Calculated properties

| crystal | symmetry | case | theory | remark | result |
|---|---|---|---|---|---|
| PuNiC2 | Amm2, no. 38 | - | PBEsol+SOC | - | maximum site-projected spin moment 4.465 μB; largest orbital moment magnitude on any atom 2.397 μB |
| In4AlSb5 (100) | I-4m2, no. 119 | film 4.6 angstroms in thickness | PBEsol | - | electron affinity χ 3.89 eV |
| Pb10Mg2Te3Se6S3 | I4/mmm, no. 139 | - | LDA | doubtful: it includes the strain energy of another functional's geometry | mixing energy relative to Pb5MgSe3S3 and Pb5MgTe3Se3 in the P4/mmm structure 10.02 meV/atom |
| Sr3V2O8 | C2 | (100) surface, 13.1 Å film | r²SCAN | - | ionization potential 5.92 eV |
| PdCu4 | C2/m, no. 12 | - | MEAM (force field) | - | G_VRH 50.44 GPa; VRH Young's modulus 136.6 GPa; elastic tensor component C11 209.1 GPa; elastic tensor component C12 118.4 GPa; elastic tensor component C13 138.9 GPa; elastic tensor component C33 193.7 GPa |
| Li4CuNCl2 (100) | Immm, no. 71 | film 9.0 angstroms in thickness | WC | doubtful: it includes the strain energy of another functional's geometry | E_surf 0.94 J/m^2 |
| Nb3WMo2 (001) | Imma, no. 74 | film 20.3 angstroms in thickness | WC | - | workfunction 4.32 eV |
| PdNiIn3 (10-10) | P-3m1, no. 164 | film 7.7 angstroms in thickness | HSE06 | - | electronic density of states near the Fermi level (within about 0.2 eV) 0.351 states/eV per atom |
| TaPtS2Se2 | - | Cl_Se center (next to 2 Pt and 1 Ta) in a sheet, dopant: Cl, 25% | LDA | - | electronic density of states near the Fermi level (within about 0.4 eV) 0.362 states/eV per atom |
| Ta3Cr5N4 | P4mm, no. 99 | V_Ta^{0} center (site 2 of 3), simulation box of 48 atoms | PBEsol+DMFT | doubtful: the result may owe much to the strain of another method's geometry | maximum PM-phase persistent d-shell moment 2.571 μB; max. d-shell μ_inst 2.975 μB |
| Cu2CdGeS3Te (010) | Cm, no. 8 | film 4.0 angstroms in thickness | r²SCAN | - | ionization potential 5.82 eV |
| Ti3VWC5 | R3m | neutral V vacancy, 40-atom cell | PBEsol | - | electronic density of states near the Fermi level (within about 0.4 eV) 0.294 states/eV per atom |